Computed values

alpha-Al2O3, Sb_Al, charge state +2, free-carrier scattering neglected, defect concentration 1 × 10²⁰ cm⁻³, directionally averaged
functional: r2SCAN + T-matrix and Boltzmann transport
remark: this method missed its lab check on dopants that give free carriers; the defect's scattering is probably a little low
relative decrease in lattice thermal conductivity κL at 300 K: 28 %
increase in inverse thermal conductivity at 300 K: 9.6 m K/kW